Crystal	Symmetry	System	Functional	Remark	Result
wurtzite aluminum nitride	-	Ge–Ge complex (Ge_{Al}–Ge_{Al}), charge -1, spin 1/2, about Cs symmetry, nucleus: Al with 4 N at 1.82 to 1.90 Å, 4.42 Å from the atom with the most spin, mean of 2 alike	HSE06	this charge is never the stable one	²⁷Al nuclear quadrupole coupling constant (NQCC) -4.07 MHz; electric field gradient asymmetry parameter 0.45; N↑ − N↓ in the atom's Voronoi cell 0.001 electrons; s-orbital spin population in the atom's PAW sphere 0.001 electrons
alpha-alumina	R-3c	Zn–Y complex (Zn_{Al}–Y_{Al}), charge 0, spin 1/2, about C1 symmetry, nucleus: Al with 6 O at 1.85 to 1.96 Å, 1.92 Å from the atom with the most spin	DD-PBE0 on HSE06 geometries	-	²⁷Al nuclear quadrupole coupling constant (NQCC) 3.91 MHz; N↑ − N↓ in the atom's Voronoi cell -0.003 electrons